First-principles data

When an O dangling bond (backed by one Si) with F in place of the O near the interface of SiO2 on Si0.75Ge0.25(110) strained to Si (5.8 Å into the amorphous SiO2 from interface 1) is calculated with DFT-r2SCAN (remark: one site in one model; not checked against measurements), the passivation reaction energy (negative if exothermic) exchanging atoms with F2 molecules and O2 molecules (Fermi level at mid-gap of Si0.75Ge0.25) is -2.59 eV.

We ran HISS on an O dangling bond (backed by one Si) with F in place of the O near the interface of SiO2 on Si(001) (model 3) (5.4 Å into the amorphous SiO2 from interface 1) (remark: one site in one model; not checked against measurements) and found that its passivation reaction energy (negative if exothermic) exchanging atoms with F2 molecules and O2 molecules (Fermi level at mid-gap of Si) is -3.36 eV.